| crystal | symmetry | case | method | remark | result |
|---|---|---|---|---|---|
| wurtzite AlN | P63mc | cobalt at the aluminum position (CoAl), charge +1, spin 5/2, about C3v symmetry | PBEsol on HSE06 geometries | - | integrated spin density summed over all Al sites 0.23 electrons; integrated spin density summed over all Co sites 2.91 electrons; integrated spin density summed over all N sites 1.85 electrons |
| sapphire (Al2O3) | - | zirconium–zirconium defect pair (ZrAl–ZrAl), charge -1, spin 1/2, about Ci symmetry | DD-PBE0 on HSE06 geometries | - | integrated spin density summed over all Al sites 0.03 electrons; integrated spin density summed over all O sites 0.30 electrons; integrated spin density summed over all Zr sites 0.67 electrons |
| monoclinic HfO2 | - | aluminum–scandium defect pair (AlHf–ScHf), charge -1, spin 1/2, about C1 symmetry | HSE | this charge is never the stable one | integrated spin density summed over all Al sites -0.01 electrons; integrated spin density summed over all Hf sites -0.02 electrons; integrated spin density summed over all O sites 1.02 electrons; integrated spin density summed over all Sc sites 0.01 electrons |
| HfZrO4 | Pc | aluminum–lanthanum defect pair (AlZr–LaHf), polar orthorhombic phase, Hf and Zr in alternate (001) planes, charge -1, spin 1/2, about C1 symmetry | HSE | this charge is never the stable one | integrated spin density summed over all Al sites -0.01 electrons; integrated spin density summed over all Hf sites -0.02 electrons; integrated spin density summed over all La sites 0.01 electrons; integrated spin density summed over all O sites 1.02 electrons; integrated spin density summed over all Zr sites 0.00 electrons |